First-principles data

HSE06 gives Mo substituting for Zr in Hf2ZrS3Se3 (space group R3) (1 in 4) (remark: doubtful: it includes the strain energy of another functional's geometry) a substitution energy E_sub of 4.1 eV.